B on Ga's site next to a vacancy of As in zinc-blende GaAs in F-43m (charge +1, atom: As with 1 B at 2.05 Å and 3 Ga at 2.51 to 2.52 Å, 2.1 Å from the defect) was studied in DFT-r2SCAN (remark: the vacancy's electrons may be shared out unevenly), where its As Bader charge q (ground state) equals -0.52 e and its change in As Bader charge relative to the perfect crystal equals 0.15 e.